Formula & Space group & Functional & Result \\
\hline
monoclinic Co2 Mn1 Pt8 & C2/m & r²SCAN & elastic constant (C46) -9.9 GPa \\
orthorhombic H4 O4 P2 Zn1 & Pmma & r2SCAN+rVV10 & elastic constant (C44) 3.4 GPa; elastic constant (C55) 26.7 GPa; elastic constant (C66) 9.8 GPa \\